Crystal	Space group	Theory	Energy of formation [eV/atom]
D022 VNi3	I4/mmm, tetragonal	BEEF-vdW	-0.22